Calculated properties

According to DFT-r2SCAN, tetragonal Y$_{2}$IrAl$_{4}$Ge$_{2}$ [I4/mmm] has a resistivity ρ at 300 K of 27.0 μΩ·cm.
At the DFT-r2SCAN level, monoclinic Ca$_{2}$VN$_{3}$ [C2/c] shows an optical dielectric constant of 6.32, an ionic part of the relative permittivity of 10.2, an index of refraction of 2.51, a linear birefringence of 0.191, a below-bandgap Fresnel reflectance of 0.186 and an electronic part of the polarisability (α$_{el}$) of 12.8 Å³ per formula unit.
At the DFT-HSE06 level, tetragonal LiCa$_{2}$C$_{3}$H [P4/mbm] shows an optical dielectric constant of 5.98, an index of refraction of 2.45, a linear birefringence of 0.257, a below-bandgap Fresnel reflectance of 0.176 and an electronic part of the polarisability (α$_{el}$) of 12.9 Å³ per formula unit.
According to r2SCAN+U, orthorhombic ZnGaCrO$_{4}$ [Imma] (temperature: 300 K) has a frequency at 50% cumulative lattice thermal conductivity for 100 nm grains of 102 cm-1 and a frequency at 90% cumulative lattice thermal conductivity for 100 nm grains of 256 cm-1.
According to r2SCAN+U, cubic Ba$_{2}$CrSbO$_{6}$ [Fm$\bar{3}$m] has a vibrational Helmholtz energy A$_{vib}$ at 50 K of 58 meV atom⁻¹, a vibrational Helmholtz energy A$_{vib}$ at 100 K of 56 meV atom⁻¹, a vibrational Helmholtz energy A$_{vib}$ at 200 K of 46 meV atom⁻¹, a vibrational Helmholtz energy A$_{vib}$ at 298 K of 28 meV atom⁻¹, a vibrational Helmholtz energy A$_{vib}$ at 600 K of -65 meV atom⁻¹ and a vibrational Helmholtz energy A$_{vib}$ at 1000 K of -246 meV atom⁻¹.
At the DFT-r2SCAN level, tetragonal ordered Mg$_{0.25}$Cd$_{0.25}$Zn$_{0.5}$S [I$\bar{4}$2m] (temperature: 300 K) shows a lattice thermal conductivity (κ$_{l}$) along [100] of 11 W m⁻¹ K⁻¹, a κ$_{L}$,b of 11 W m⁻¹ K⁻¹ and a phonon thermal conductivity parallel to c of 10 W m⁻¹ K⁻¹.
At the r2SCAN + SOC level, electrons in Mg3Hf2ZrN6 [C2/m] shows a S (600 K, doping 1e+18 cm⁻³) of -584 uV/K, a S (600 K, doping 1e+19 cm⁻³) of -387 uV/K, a S (600 K, doping 1e+20 cm⁻³) of -198 uV/K and a S (600 K, doping 1e+21 cm⁻³) of -62 uV/K.
According to DFT-r2SCAN, InGa2F9 [P321] has a vibrational Helmholtz energy A$_{vib}$ at 50 K of 55 meV atom⁻¹, a vibrational Helmholtz energy A$_{vib}$ at 100 K of 53 meV atom⁻¹, a vibrational Helmholtz energy A$_{vib}$ at 200 K of 42 meV atom⁻¹, a vibrational Helmholtz energy A$_{vib}$ at 298 K of 23 meV atom⁻¹, a vibrational Helmholtz energy A$_{vib}$ at 600 K of -75 meV atom⁻¹ and a vibrational Helmholtz energy A$_{vib}$ at 1000 K of -262 meV atom⁻¹.
According to PBEsol + SOC, tetragonal BaIr$_{2}$GaAs [I4mm] has a superconducting transition temperature for μ* = 0.10 of 0.00 K and a superconducting transition temperature for μ* = 0.16 of 0.00 K.
According to HSE06 + SOC, electrons as charge carriers in tetragonal HgBeSe$_{2}$ [I$\bar{4}$2d] has a S (300 K, doping 1e+18 cm⁻³) of -259 uV/K, a S (300 K, doping 1e+19 cm⁻³) of -98 uV/K and a S (300 K, doping 1e+20 cm⁻³) of -27 uV/K.
At the r2SCAN+rVV10 and r2SCAN level, defect chalcopyrite HgAl$_{2}$Te$_{4}$ shows a largest squared electromechanical coupling factor for thickness-shear vibration of 1.4 %, a maximum effective transverse piezoelectric stress constant of a clamped thin film of 0.20 C/m² and a (e$_{31}$,f²/ε)_max of 0.38 GPa.
According to DFT-r2SCAN, SrCaAl2Si2N6 [P1] has a Kurtz–Perry effective second-harmonic generation coefficient d$_{KP}$ of 1.81 pm/V, a largest second-harmonic generation d coefficient for all-parallel polarisations of 3.54 pm/V and a Miller's delta of 0.043 pm/V.
According to r2SCAN+U and HSE06, tetragonal ScZrMoO$_{6}$ [P4$_{2}$nm] has a largest squared electromechanical coupling factor for thickness-shear vibration of 0.0 %, a maximum effective transverse piezoelectric stress constant of a clamped thin film of 0.21 C/m² and a (e$_{31}$,f²/ε)_max of 0.13 GPa.
At the DFT-r2SCAN level, rhombohedral AgNO$_{3}$ [R3c] shows a vibrational Helmholtz energy A$_{vib}$ at 50 K of 87 meV atom⁻¹, a vibrational Helmholtz energy A$_{vib}$ at 100 K of 82 meV atom⁻¹, a vibrational Helmholtz energy A$_{vib}$ at 200 K of 66 meV atom⁻¹, a vibrational Helmholtz energy A$_{vib}$ at 298 K of 41 meV atom⁻¹, a vibrational Helmholtz energy A$_{vib}$ at 600 K of -64 meV atom⁻¹ and a vibrational Helmholtz energy A$_{vib}$ at 1000 K of -256 meV atom⁻¹.
According to DFT-r2SCAN, monoclinic Ca$_{2}$LaSbO$_{6}$ [Pc] (remark: without LO-TO splitting) has a highest optical phonon frequency at Γ of 684 cm-1.
According to DFT-r2SCAN, orthorhombic SrTe$_{2}$F$_{11}$ [Ibam] (remark: has imaginary modes; without LO-TO splitting) has a highest optical phonon frequency at Γ of 654 cm-1.